Computed values

According to PET-MAD-S 1.6 (machine-learned potential), a (001)-oriented surface of W₄GaS₈ in F-43m (9.8 Å slab) has a specific surface energy of 0.54 J m⁻². At the PET-OMat-S (machine-learned potential) level, TaWMoP₃ in Amm2 (remark: without LO-TO splitting) shows a maximum zone-center phonon frequency (no LO-TO splitting) of 423 cm^-1. According to GGA-PBE, a neutral Ir vacancy (site 1 of 2) in WIr3O8 in Immm (24-atom cell) has a mean outward displacement of first-shell atoms from the defect site of 0.133 angstrom and a maximum change in position of a host atom of 0.172 angstrom. According to GGA-PBE, Pd₃Pt₃Si₂Ge in Pm (remark: doubtful: it includes the strain energy of another functional's geometry) has a mixing energy relative to PdPtGe and PdPtSi in the P1 structure of -10.88 meV per atom. According to GGA-PBE, the (010) surface of KEuAu2Al2 in Cm (4.9 Å film) has a calculated band gap E_g of 0.00 eV. At the vdW-DF-C09 level, a (001)-oriented surface of Si in C2/m (H-terminated 4.7 Å slab) shows an E_vac − E_CBM of 3.46 eV. At the GGA-PBE level, a (001)-oriented surface of RhGe in Pnma (6.5 Å slab) shows a specific surface energy of 1.43 J m⁻². At the LDA (VWN) level, Pt in Fm-3m shows an electronic density of states near the Fermi level (within about 0.4 eV) of 1.487 states/eV per atom, an intraband plasma frequency ω_p (isotropic average) of 8.934 eV and a ⟨ρλ⟩ (orientational average) of 3.433 10⁻¹⁶ Ω m². Experiment gives it a plasma energy of 5.15 eV (fcc, optical). According to GGA-PBEsol, a neutral missing In atom (V_{In}) in ordered Sc₀.₅In₀.₅N in P3m1 ((0001)-oriented, in-plane biaxial strain of -2%, supercell size 36 atoms) has a mean outward displacement of first-shell atoms from the defect site of 0.164 angstrom and a maximum change in position of a host atom of 0.177 angstrom. At the GGA-PBE level, a two-dimensional (2D) nanosheet of PdNb₂Se₆ shows an electronic density of states near the Fermi level (within about 0.4 eV) of 0.222 states/eV per atom. According to LDA (VWN), a two-dimensional (2D) nanosheet of NbSe₂ in P6₃/mmc (number of layers: 4) has an electronic density of states near the Fermi level (within about 0.2 eV) of 0.873 states/eV per atom. At the HSE level, a two-dimensional (2D) nanosheet of PtTeSe shows a calculated band gap E_g of 1.53 eV. At the PBEsol+D3(BJ) level, NaBiF₄ in R-3m (remark: doubtful) shows a harmonic mean of the directional hole effective masses of 3.211 m_0. According to LDA, the (11-20) surface of ScAlN2 in P3m1 (6.7 Å film) has an E_vac − E_CBM of 2.16 eV. At the GGA-PBEsol level, the (010) surface of orthorhombic CsPbBr3 in Pnma (4.5 Å film) shows an E_vac − E_CBM of 2.55 eV. According to LDA, TiCrN₂ in P4/mmm has a magnetic moment of 0.55 μ_B/atom. At the PBE0@PBE level, a sheet of HfSSe in P-3m1 (4 layers) shows a calculated band gap E_g of 2.05 eV. At the PBE+D3(BJ) level, the (111) surface of C in Fd-3m (16.5 Å film, hydrogen-capped) (remark: doubtful: it includes the strain energy of another functional's geometry) shows an E_surf with the bulk solid and H₂ molecules as reference states of -0.697 J m⁻². At the GGA-PBEsol level, neutral O in an interstitial position (Oᵢ) in TaSiAs in P4/nmm (24-atom cell, chemical potentials of the pure elements) shows a formation enthalpy of -0.18 eV. According to GGA-PBEsol, Ga substituting for Si (Ga_{Si}) (site 2 of 3) in ordered Ge₁.₅Si₁.₅N₄ in Pm (1 in every 6 substituted) (remark: doubtful) has a total spin magnetic moment of the cell of 0.007 Bohr magnetons and a largest local magnetic moment (spin contribution) of 0.001 Bohr magnetons. At the LDA level, a (10-10)-oriented surface of HgS in P6₃mc (7.2 Å slab) (remark: doubtful: it includes the strain energy of another functional's geometry) shows a specific surface energy of 0.54 J m⁻². At the HSE06@PBE level, a (010)-oriented surface of HfSiO₄ in Cmmm (6.5 Å slab) shows a calculated band gap E_g of 3.95 eV. Experimentally, bulk HfSiO4 (amorphous) has a band gap of 6.0 eV. At the PBE+D3 level, As substituting for S (As_{S}) (site 5 of 5) in Sn₃S₅Se in P3m1 (1 in every 20 substituted) shows a total spin magnetic moment of the cell of 1 Bohr magnetons and a largest local magnetic moment (spin contribution) of 0.476 Bohr magnetons. According to r²SCAN, a (100)-oriented surface of YNi₂B₂C in I4/mmm (3.5 Å slab) has a WF of 4.26 eV. According to GGA-PBEsol, a (110)-oriented surface of rock-salt CsF in Fm-3m (10.5 Å slab) has an ionisation energy of 5.19 eV. At the GGA-PBEsol level, a (11-20)-oriented surface of TaWN₂ in P3m1 (6.1 Å slab) shows a WF of 3.83 eV. According to GGA-PBEsol, InAlAsBi in R3m has an a of 4.397 angstrom and a unit cell dimension c of 21.41 angstrom. According to r²SCAN, a (001)-oriented surface of rock-salt InN (4.7 Å slab) has an electronic density of states near the Fermi level (within about 0.2 eV) of 0.114 states/eV per atom. At the r2SCAN+D3(BJ) level, Cd substituting for Al (Cd_{Al}) (site 5 of 6) in Al₆P₂AsSb₃ in Pmm2 (1 in every 24 substituted) (remark: doubtful) shows a total spin magnetic moment of the cell of 0.003 Bohr magnetons and a largest local magnetic moment (spin contribution) of 0.000 Bohr magnetons. At the GGA-PBEsol level, ordered In₀.₂Al₀.₈P in R3m shows a lowest optical phonon frequency at Γ (imaginary shown as negative) of 48.82 cm^-1. At the GGA-PBE level, In₄AlGaP₂As₄ in P1 (remark: doubtful: it includes the strain energy of another functional's geometry) shows a ΔE_f of -0.29 eV atom⁻¹. At the GGA-PBEsol level, a neutral missing Te atom (V_{Te}) (site 5 of 6) in a sheet of BiSb₃Te₆ (20-atom cell, chemical potentials of the pure elements) shows a formation enthalpy of 1.19 eV.